DFT results

Li$_6$PO$_5$I (F-43m)
functional: r2SCAN
threshold energy for strong absorption (10 per micrometer): 6.807 eV
R at 589 nm: 7.758 %
index of refraction at 589 nm: 1.772
extinction coefficient k at 589 nm: 0.000
index of refraction at 193 nm: 2.325
extinction coefficient k at 193 nm: 0.056

Si₈H₁₉AlCl₂N₂ (P2₁)
functional: rVV10
lowest optical phonon frequency at Γ (imaginary shown as negative): 24.54 cm^-1

Ru$_6$In$_5$Sn (Cmmm), (001)-plane biaxial strain: +2%, cell clamped out of plane
functional: MACE-MPA-0 (machine-learned potential)
E$_{strain}$: 13.10 meV/atom
average in-plane stress (tensile positive): 5.860 GPa

ScBiS$_3$ (R3c)
functional: r2SCAN
ΔH$_f$: -1.3 eV atom⁻¹